r²SCAN+rVV10 predicts that phosphorus incorporated on the boron sublattice (P_{B}) in Sr2Pt6BSb in No. 166 (1 in 4) has a substitution energy of 0.30 eV.
HSE06 hybrid DFT predicts that cadmium incorporated on the gallium sublattice (Cd_{Ga}) in Ca2AuGa in No. 225 (1 in 8) has a substitution energy of 0.14 eV.
rVV10 predicts that P substituting for S (site 1 of 2) in AsS in P212121 (1 in 16) has a substitution energy of 1.50 eV.
r²SCAN+rVV10 gives iodine incorporated on the tellurium sublattice (I_{Te}) in Ga2S2Te in No. 109 (1 in 6) a substitution energy of 1.08 eV.
GGA-PBEsol gives lead incorporated on the zirconium sublattice (Pb_{Zr}) in rock-salt ZrC (1 in 16) a substitution energy of 7.71 eV.
MACE-MPA-0 (machine-learned potential) gives arsenic incorporated on the selenium sublattice (As_{Se}) (site 1 of 2) in Hg4SSe3 in No. 31 (1 in 12) a substitution energy of 0.86 eV.
mBEEF gives iridium incorporated on the cobalt sublattice (Ir_{Co}) (next to 8 Fe and 4 Pt) in Fe6Co3Pt4Ni3 in No. 65 (1 in 6) (remark: doubtful: it includes the strain energy of another functional's geometry) a substitution energy of 0.26 eV.
r²SCAN+rVV10 predicts that Ge substituting for S in chalcopyrite CuGaS2 in I-42d (1 in 16) (remark: doubtful: it includes the strain energy of another functional's geometry) has a substitution energy of 2.94 eV.
r²SCAN+D3(BJ)-ATM+SOC gives antimony incorporated on the gold sublattice (Sb_{Au}) in Hf2AuN in No. 194 (1 in 8) (remark: doubtful: it includes the strain energy of another functional's geometry) a substitution energy of 0.15 eV.
r²SCAN+rVV10 predicts that selenium incorporated on the iron sublattice (Se_{Fe}) in LiLa2FeO6 in No. 148 (1 in 4) (remark: not the ground state) has a substitution energy of 1.84 eV.
OFR2 gives Hf substituting for Ca (next to 3 Ba, 1 Ca and 4 Sr) in Ba2Sr2Ca3 in R-3m (1 in 12) (remark: doubtful: it includes the strain energy of another functional's geometry) a substitution energy of 2.48 eV.
MACE-MPA-0 (machine-learned potential) gives cobalt incorporated on the zirconium sublattice (Co_{Zr}) in ZrTe5 in No. 63 (1 in 6) (remark: doubtful: it includes the strain energy of another functional's geometry) a substitution energy of 4.18 eV.
SevenNet-0 (machine-learned potential) predicts that phosphorus incorporated on the aluminum sublattice (P_{Al}) in rhombohedral BiAlO3 in No. 161 (1 in 8) has a substitution energy of 5.83 eV.
MACE-MPA-0 (machine-learned potential) gives Bi substituting for Pb (site 2 of 2) in PbO in P63mc (1 in 16) (remark: doubtful: it includes the strain energy of another functional's geometry) a substitution energy of 0.27 eV.
GGA-PBEsol gives gold incorporated on the mercury sublattice (Au_{Hg}) in Na3HgF6 in No. 146 (1 in 4) a substitution energy of -0.39 eV.
r²SCAN+rVV10 gives nickel incorporated on the rhodium sublattice (Ni_{Rh}) (next to 4 Rh, 8 Ti and 2 V) in Ti6VRh5 in No. 12 (1 in 15) a substitution energy of 1.10 eV.